crystal	symmetry	case	functional	remark	common logarithm of the permeability coefficient in atoms per metre per second at 100 °C	common logarithm of the permeability coefficient in atoms per metre per second at 400 °C	common logarithm of the permeability coefficient in atoms per metre per second at 800 °C
W	Im-3m	chlorine hopping between interstitial positions, P_HCl = P_H2 = 1 bar, hypothetical dilute solution with compound formation suppressed	r²SCAN+rVV10 + harmonic transition-state theory on rescaled r²SCAN geometries and vibrations	not checked against measurements	-111.1	-54.1	-27.6
Cu	Fm-3m	chlorine hopping between interstitial positions, exposed to Cl2 at 1 bar, extrapolated from infinite dilution, ignoring compound formation	r²SCAN+rVV10 + harmonic transition-state theory on rescaled r²SCAN geometries and vibrations	not checked against measurements; the small cell strains the interstitial, raising its energy; the small cell strains the saddle, raising its energy	-42.9	-15.8	-3.3